DFT results

Compound, Symmetry, Functional, K0 [GPa]
NiCuCaP₂, "I4̄m2, tetragonal", DFT-HSE06, 117
ordered Mg₀.₅Hg₀.₂₅Zn₀.₂₅Se, "I4̄2m, tetragonal", DFT (LDA), 59
ordered Zn₀.₅Cd₀.₅O₂, "P2₁/c, monoclinic", PBEsol+D3(BJ), 158
InMn₂Ge, "I4mm, tetragonal", PET-OMat-S (machine-learned potential), 73